DFT results

compound; system; method; remark; activation barrier (from the adsorbed state) [eV]; transition-state energy (relative to the separated reactants) [eV]; reverse barrier [eV]; overall barrier (largest rise from any state to a later one) [eV]
clean Si(001)-2×1 with rebonded SB steps; reaction SiH3Cl(g) → SiH2Cl* + H* (dissociative adsorption) at the two atoms of the upper terrace's last dimer (bare Si and bare Si), 4.73 nm² cell; HSE06-D3(BJ)//r2SCAN+rVV10; "r2SCAN+rVV10 missed its lab check on barriers; the steps were kept buckled, though a level form with spins is lower in some methods"; 0.09; -0.43; 1.87; 0.09
amorphous SiO2 surface bearing 1.4 free OH groups per square nanometer; etch step (*O)3SiF + HCl(g) → (*O)2SiClF + *OH (HCl breaking the Si-O back bond), at the Si that starts bonded to F at 1.58, O at 1.63, O at 1.63 and O at 1.65 Å, whose 1.65 Å bond breaks, 1.45 nm² cell; rev-vdW-DF2//r2SCAN+rVV10; "r2SCAN+rVV10 missed its lab check on barriers; one patch of a glass that a learned potential made; one site of one small amorphous model; other bonds change too; the surface is metastable, as it has a lower form"; 1.33; 0.88; 1.99; 1.33